[a mean-field microkinetic model on optB88-vdW//rev-vdW-DF2 (worse than guessing on published processes)] thermal ALD of Rh on Rh(111) from Rh(EtCp)(cod), then HI, then H2, doses: 10 Pa for 2 s then 100 Pa for 10 s then 100 Pa for 10 s, with 5 s purges, cod: 1,5-cyclooctadiene (remark: this model missed its lab check; the model has no sink for the precursor's carbon, so any that stays limits growth; self-limited growth, with solid C favoured): net areal density of Rh atoms added per cycle at 300 °C = 0.24 atoms/nm²